Compound & Symmetry & Case & Theory & Remark & Result \\
\hline
IrAsTe & - & (010)-cut slab, about 12 Å thick & evGW0@r²SCAN & - & theoretical direct gap E$_g$,dir 1.316 eV \\
CaZnAs & C2/m & (010) surface, 4.2 Å film & HSE06 hybrid DFT & - & average distance from each atom to its closest neighbor 2.628 Å; film thickness (nucleus to nucleus) 2.120 Å; separation of the closest pair of atoms 2.476 Å \\
AgZnPO4 & I-4 & - & DFT (PBEsol) & - & bulk modulus B$_0$ 81 GPa \\
Zr6Al2P & P-62m & (10-10) surface, 19.5 Å film & HSE06 hybrid DFT & - & D(E) averaged from about 0.2 eV below to about 0.2 eV above E$_F$ 0.634 states/eV per atom \\
MnNaRb$_2$O$_4$ & P2$_1$/m & - & r2SCAN meta-GGA & - & net spin moment 0.25 μB/atom \\
Cd$_2$OS & I$\bar{4}$2d & - & PBE0 & - & theoretical largest eigenvalue gap in the neighborhood of the Fermi level 1.942 eV; theoretical HOMO-LUMO gap 1.942 eV \\
ordered GeS$_{0.375}$Se$_{0.5}$Te$_{0.125}$ & Pm & neutral missing S atom (site 3 of 3), 32-atom cell, from the pure elements & LAK & doubtful: it includes the strain energy of another functional's geometry & E$_f$ 2.27 eV \\
CuNa$_2$As & Cmcm & neutral missing Cu atom, 32-atom cell & r2SCAN meta-GGA & - & mean outward displacement of first-shell atoms from the defect site 0.053 Å; maximum atomic displacement in the host lattice 0.110 Å \\
CdIn5Al2Sb8 & C2 & close pair & PET-MAD-S 1.6 (machine-learned potential) & - & pair association energy (negative favors association) 0.200 eV \\
Cu$_3$Sr$_5$ & Fmmm & neutral missing Cu atom (9-fold site), 32-atom cell, Cu-rich & PET-OMat-S (machine-learned potential) & - & E$_f$ 0.49 eV \\
ordered Sb$_2$S$_{0.5}$Te$_{2.5}$ & C2/m & freestanding sheet, 2 layers & PBEsol+D3(BJ) & - & ionization energy 4.64 eV \\
Al$_{19}$MgMo$_4$ & C2 & far pair & r²SCAN+SOC & doubtful: it includes the strain energy of another functional's geometry & pair association energy (negative favors association) 0.105 eV \\
SnHfSe$_2$Te$_2$ & C2/m & (100)-oriented surface, 12.5 Å film & TM & - & D(E) averaged from about 0.2 eV below to about 0.2 eV above E$_F$ 0.337 states/eV per atom \\
ordered W$_{0.2}$Mo$_{0.8}$N & P$\bar{6}$m2 & - & DFT-LDA & - & D(E) averaged from about 0.4 eV below to about 0.4 eV above E$_F$ 0.558 states/eV per atom \\
chromium selenide bromide & Pmmn & freestanding sheet, 2 layers & HSE06 hybrid DFT & - & theoretical bandgap 1.11 eV \\
ordered Ti$_2$CS$_{0.5}$Se$_{0.5}$ & P$\bar{6}$m2 & - & r²SCAN+SOC & - & D(E) averaged from about 0.4 eV below to about 0.4 eV above E$_F$ 0.312 states/eV per atom \\